First-principles data

Q: What does r2SCAN give for the 24 In atoms in amorphous InGaZnO4 with a low mass density of 5.24 g cm⁻³ (no defects, quench #8) (remark: not checked against measurements; a learned potential made the glass)?
A: The standard deviation of per-atom In 1s binding-energy shifts in the initial-state approximation is 0.26 eV, the lowest In 1s core-electron binding energy (CEBE) shift from the site average in the initial-state picture is -0.44 eV and the most positive initial-state In 1s chemical shift from the average binding energy of these indium atoms is 0.56 eV.

Task: estimate the r2SCAN+rVV10 result for the reaction [C5H7O2]* + Ru(C6H6)(chd) → [C5H7O2]Ru(C6H6)* + chd (Ru(C6H6)(chd) = (benzene)(1,3-cyclohexadiene)ruthenium) at a full inhibitor layer of acetylacetone (enol) (bound by Hacac → C5H7O2* + ½ H2; 3.4 per nm²), less one molecule per cell, on clean (100) surface of TiN (slab cell with a surface area of 1.78 nm²) (remark: not checked against measurements).
Answer: adsorbed-product state energy with respect to the isolated reactants 0.95 eV

Task: estimate the r2SCAN+rVV10 result for one He atom in amorphous SiO2 (at one cell's lowest site, centred 3.05 Å from the nearest atom of the undisturbed glass, closest contact He to O 3.05 Å, at rest) (remark: a learned potential made the glass).
Answer: Bader atomic charge Q(He) -0.01 e, Δr_max of the host atoms 0.01 Å and strain energy of the glass network 0.00 eV

Q: What does PBE0-D3(BJ)//ωB97X-D3(BJ) give for the gas-phase dissociative ionization e⁻ + AsH2(NHMe) → AsH(NHMe)⁺ + H + 2 e⁻ (remark: not checked against measurements)?
A: The thermochemical onset at 0 K is 9.86 eV.